Calculated properties

Formula & System & Method & Remark & Ground-state charge q at the p-type limit (E_F = VBM) of β-Ga2O3 [e] & Most stable charge state q with Fermi level at the conduction-band minimum of β-Ga2O3 [e] \\
\hline
W on Ga's site with added H near the interface of amorphous Al2O3 on β-Ga2O3(-201) & 2.3 Å into the β-Ga2O3 from interface 1 & HSE06 & one site in one model; shallow levels aren't counted; the passivant doesn't stay bonded at the defect; its depth differs with its charge & 4 & 2 \\
an O vacancy near the interface of amorphous SiO2 on β-Ga2O3(010) & 0.9 Å into the β-Ga2O3 from interface 1, at a site bonded to 3 Ga & r2SCAN & one site in one model; shallow levels aren't counted & 2 & 0.00 \\